CaNi4Ga (space group Cmmm, #65), (010) surface plane, slab: large by the study of adsorption in BEEF-vdW (on RPBE's structures) -> spread of the adsorption energy of H over BEEF-vdW's ensemble 0.09 eV, spread of the adsorption energy of N over BEEF-vdW's ensemble 0.25 eV, spread of the adsorption energy of H less that of N over BEEF-vdW's ensemble 0.20 eV
Cr2WMo2O12 (space group Pbcn, #60) by r²SCAN -> largest atomic moment 2.31 μB, magnetisation 0.00 T, lead of parallel spins over the best other order -16 meV per magnetic atom
K2MgO2 (space group Ibam, #72), (010) surface plane by HSE06, as a correction to r2SCAN -> ionisation energy by HSE06 at the most stable face 3.65 eV, electron affinity by HSE06 -0.55 eV
Al2GeO4F2 (space group P42/mnm) by r²SCAN -> net magnetic moment 0.0 μB/atom
KLa3Te4 (space group P6_3/mmc, #194) by r2SCAN+rVV10 -> volume 36 Å³/atom
ZnZr6N3 (space group P2_1/m, #11) by HSE -> theoretical band gap 0.0 eV
antiperovskite Rb3AuO (space group Pm-3m) by r²SCAN -> bulk modulus 18 GPa
Nb13VAlB30 (space group P-6m2, #187), (0001) surface plane by r²SCAN -> surface energy 2.2 J/m2
BiCoTeO6 (space group P-31c, #163), (10-10) surface plane, spin-restricted by r²SCAN -> surface energy 1.1 J/m2
MoIrPt7 (space group Fmm2, #42), (010) surface plane by LDA -> surface energy 2.2 J/m2
GeSi (space group R-3m, #166) by HSE -> theoretical band gap 0.8 eV; vs expt.: Si0.5Ge0.5 (alloy, amorphous): optical gap = 1.43 eV (film, hydrogenated a-Si,Ge:H, about 50 at.% Ge, magnetron sputtered, Tauc plot)
CrSiF6 (space group P-1), (1-10) surface by r2SCAN+U+rVV10 -> surface energy 0.4 J/m2